DFT-r2SCAN predicts that Ar migration by the interstitial mechanism in TaN in P-6m2 (at rest Ar takes a site of N and pushes that atom out, at the highest saddle for diffusion in three dimensions, Ar next to 3 N and 4 Ta, host N displaced off the lattice sites) has a Bader charge on Ar of -0.47 e and an Ar Bader volume of 10.9 Å3.
DFT-r2SCAN gives Ar bound to the C vacancy in CTa in No. 225 (Ar coordination: 6 Ta + 12 C) a Bader charge on Ar of -0.28 e and an Ar Bader volume of 14.0 Å3.
DFT-r2SCAN predicts that interstitial Ar in ScAl in Pm-3m (most stable site, Ar next to 2 Al and 4 Sc, host Al displaced off the lattice sites) has a Bader charge on Ar of -0.59 e and an Ar Bader volume of 17.3 Å3.